{"compound": "L12 AuCu₃", "system": "Ru_Cu center, 1-in-24 replacement", "method": "r2SCAN", "lattice parameter a [Å]": 3.743, "average distance from the impurity site to the 12 nearest atoms [Å]": 2.660, "relative change in mean atomic volume [%]": 0.501}
{"compound": "Cr₂Ti₃Hf₂N₇", "space_group": "No. 160", "system": "C_N center (site 2 of 7), dopant: C, 4.76%", "method": "PBEsol", "lattice parameter a [Å]": 3.046, "unit-cell edge length c [Å]": 50.60, "average distance from the impurity site to the 6 nearest atoms [Å]": 2.074, "relative change in mean atomic volume [%]": 0.302}
{"compound": "Sc₃Te₂S₂", "space_group": "No. 12", "method": "r2SCAN", "lattice parameter a [Å]": 12.68, "b [Å]": 3.809, "unit-cell edge length c [Å]": 6.980, "ρ [g/cm^3]": 4.523, "mean NN distance [Å]": 2.698, "cell angle beta (conventional cell) [deg]": 98.26}
{"compound": "Ba₂ZrCrO₆", "space_group": "No. 139", "method": "r2SCAN", "lattice parameter a [Å]": 5.728, "unit-cell edge length c [Å]": 8.100}
{"compound": "Ba6PdN", "space_group": "C2/m", "method": "r2SCAN", "lattice parameter a [Å]": 7.663, "b [Å]": 13.64, "unit-cell edge length c [Å]": 7.528}
{"compound": "B2 CoFe", "space_group": "Pm-3m", "system": "Ge substituting for Fe, 1 in 16", "method": "PBEsol", "lattice parameter a [Å]": 2.803, "average distance from the impurity site to the 8 nearest atoms [Å]": 2.439, "relative change in mean atomic volume [%]": 0.191}
{"compound": "YTi2Co3", "space_group": "P4/mmm", "method": "r2SCAN", "lattice parameter a [Å]": 2.980, "unit-cell edge length c [Å]": 9.817, "ρ [g/cm^3]": 6.884, "mean NN distance [Å]": 2.566, "minimum nearest-neighbour distance [Å]": 2.454}
{"compound": "Zr₅ZnSn₃", "space_group": "No. 193", "system": "Hg_Zn center, 1-in-4 replacement", "method": "r2SCAN", "lattice parameter a [Å]": 8.696, "unit-cell edge length c [Å]": 5.917, "average distance from the impurity site to the 8 nearest atoms [Å]": 2.876, "relative change in mean atomic volume [%]": 0.948}
{"compound": "CaCu2Sb2O4Se2", "space_group": "C2/m", "method": "r2SCAN+D3(BJ)", "lattice parameter a [Å]": 5.271, "b [Å]": 5.271, "unit-cell edge length c [Å]": 13.04}
{"compound": "TiMoAl₆", "space_group": "No. 123", "method": "r2SCAN", "lattice parameter a [Å]": 3.792, "unit-cell edge length c [Å]": 8.416}
{"compound": "BaScP₂O₈", "space_group": "No. 164", "method": "r2SCAN", "lattice parameter a [Å]": 5.277, "unit-cell edge length c [Å]": 7.426}
{"compound": "W₃Si₅C₈", "space_group": "No. 6", "system": "B_C center (site 7 of 8), 1-in-16 replacement", "method": "r2SCAN", "lattice parameter a [Å]": 5.658, "b [Å]": 3.137, "unit-cell edge length c [Å]": 10.39, "average distance from the impurity site to the 4 nearest atoms [Å]": 2.063, "relative change in mean atomic volume [%]": 1.441}
{"compound": "CmPd3", "space_group": "Pm-3m", "method": "PBEsol", "remark": "not the ground state", "lattice parameter a [Å]": 4.089, "ρ [g/cm^3]": 13.76, "mean NN distance [Å]": 2.891, "minimum nearest-neighbour distance [Å]": 2.891}
{"compound": "TaIr", "space_group": "No. 51", "system": "Ti_Ir center (site 1 of 2), 1-in-12 replacement", "method": "r2SCAN", "lattice parameter a [Å]": 13.83, "b [Å]": 2.895, "unit-cell edge length c [Å]": 4.794, "average distance from the impurity site to the 12 nearest atoms [Å]": 2.869, "relative change in mean atomic volume [%]": 0.829}
{"compound": "Zr4CS", "space_group": "P2/m", "method": "r2SCAN", "lattice parameter a [Å]": 5.470, "b [Å]": 3.408, "unit-cell edge length c [Å]": 6.064, "ρ [g/cm^3]": 6.009, "mean NN distance [Å]": 2.361, "average bond length from S to its 6 closest atoms [Å]": 2.543}
{"compound": "MgZr₂Sn", "space_group": "No. 139", "method": "r2SCAN", "lattice parameter a [Å]": 4.363, "unit-cell edge length c [Å]": 9.107}
{"compound": "W₃Mo₂", "space_group": "No. 166", "method": "r2SCAN", "lattice parameter a [Å]": 4.478, "unit-cell edge length c [Å]": 13.70, "ρ [g/cm^3]": 15.56, "mean NN distance [Å]": 2.739, "minimum nearest-neighbour distance [Å]": 2.738}
{"compound": "Sc₄C₂F₃", "space_group": "No. 164", "method": "r2SCAN+D3(BJ)", "lattice parameter a [Å]": 3.274, "unit-cell edge length c [Å]": 12.46, "ρ [g/cm^3]": 3.745, "mean NN distance [Å]": 2.228, "average interlayer spacing [Å]": 12.46}
{"compound": "NaLiZnTe₂", "space_group": "No. 156", "system": "Hg_Na center, 1-in-9 replacement", "method": "r2SCAN", "lattice parameter a [Å]": 4.464, "unit-cell edge length c [Å]": 7.627, "average distance from the impurity site to the 9 nearest atoms [Å]": 3.384, "relative change in mean atomic volume [%]": 0.277}
{"compound": "niobium monoxide (NbO)", "space_group": "No. 221", "system": "Zn_Nb center, 1-in-12 replacement", "method": "r2SCAN", "lattice parameter a [Å]": 4.214, "average distance from the impurity site to the 4 nearest atoms [Å]": 2.187, "relative change in mean atomic volume [%]": -0.243}
{"compound": "In₂AlPSb₂", "space_group": "No. 119", "method": "HSE06", "lattice parameter a [Å]": 4.383, "unit-cell edge length c [Å]": 18.62, "ρ [g/cm^3]": 4.929, "mean NN distance [Å]": 2.635, "minimum nearest-neighbour distance [Å]": 2.605}
{"compound": "Fe₃Co₈Ni₂", "space_group": "No. 12", "method": "PBEsol", "lattice parameter a [Å]": 14.47, "b [Å]": 3.461, "unit-cell edge length c [Å]": 5.504, "ρ [g/cm^3]": 9.140, "mean NN distance [Å]": 2.439, "cell angle beta (conventional cell) [deg]": 94.52}
{"compound": "Mg₂Zn₂S₃Te", "space_group": "No. 156", "method": "r2SCAN", "lattice parameter a [Å]": 4.026, "unit-cell edge length c [Å]": 13.31}
{"compound": "HfPtNi₄", "space_group": "No. 216", "method": "r2SCAN", "lattice parameter a [Å]": 6.698}